Calculated properties

Formula & Space group & System & Functional & Result \\
\hline
Li2SrGeSe4 & I-42m & at 2 GPa & SCAN & effective mass of electrons 0.37 m0 \\
BaAg2ZnSb & Imm2 & - & PBEsol & bulk modulus B0 58 GPa \\
GaAlNSb & P3m1 & - & r²SCAN+D3(BJ) & average DOS within approximately ±0.2 eV of the Fermi level 0.290 states/eV per atom \\
InAl5SbAs5 & P3m1 & - & SevenNet-0 (machine-learned potential) & shear modulus (VRH average) 24.39 GPa; Hill Young's modulus EH 64.22 GPa; C11 91.65 GPa; C12 44.45 GPa; C13 36.23 GPa; C33 108.3 GPa \\
B7Bi3As2Sb2 & R3m & - & WC & theoretical band gap Eg 0.30 eV \\
YV2Al4 & I4/mmm & - & r2SCAN & formation energy -0.40 eV atom⁻¹ \\
WRu3CoSi5 & P4mm & - & r²SCAN+rVV10 & theoretical band gap Eg 0.00 eV \\
TaW5Re & Fmm2 & - & PBEsol & Debye temperature from elastic wave velocities 354.2 K \\